{"formula": "vacuum-separated HfO2 (011) slab containing 12 cation planes and constructed from the non-centrosymmetric orthorhombic structure (space group Pca2_1)", "case": "c as the polar axis, 1×2 slab, 1 O²⁻ removed from the negative side and placed on the positive side in each 74 Å² cell", "xc": "r²SCAN+rVV10", "remark": "not checked against measurements; the k-mesh can miss a band edge", "bulk-based EA of the positively polarized surface [eV]": 1.44, "Eea relative to the bulk conduction-band edge (negatively polarised face) [eV]": 1.46}
{"formula": "freestanding (001)-oriented monoclinic ZrO2 (P21/c) thin film with a thickness of 6 cation layers", "case": "O adatoms bound as peroxide, 1 per 27 Å² on each surface", "xc": "HSE06 on r²SCAN+rVV10 geometries", "remark": "not checked against measurements; the k-mesh can miss a band edge", "electron affinity measured from the bulk EC to the mean of the two surface vacuum levels [eV]": 3.06}